Simulation summary

Crystal & Symmetry & Functional & Largest Stoner product \\
\hline
Y2MgCu2 & P4/mbm & linear response in LDA & 0.51 \\
Y4BiTe3 & Pm-3m & linear response in LDA & 0.33 \\